When K2MoO3S [C2/m] is calculated with r²SCAN+rVV10, the magnetization M is 0.0 μB/atom.